DFT results

LiAgPb₂Br₆ (No. 146) (in the LiAgPb₂Cl₆ lattice) was studied in DFT (PBEsol), where its calculated smallest direct gap equals 2.773 eV.